DFT results

With transition-state theory on r²SCAN+rVV10, we obtain for one CO2 molecule in Si27C18O45H54 model of porous organosilicate glass (SiCOH) with two methyls for every three silicon atoms (at one supercell's bottleneck, with a closest O–H contact of 2.64 Å and its centre 2.5 Å from the nearest atom of the empty host) (remark: not checked against measurements; the glass is a bond-switching model; one of the path's saddles is unconfirmed, so the barrier may be too low; uncertain by an order of magnitude or more; a real film may be far more permeable) a decadic logarithm of the gas permeability coefficient in mol·m⁻¹·s⁻¹·Pa⁻¹ for that cell at infinite dilution and 200 °C of -11.4 and a decadic logarithm of the gas permeability coefficient in mol·m⁻¹·s⁻¹·Pa⁻¹ for that cell at infinite dilution and 400 °C of -12.0.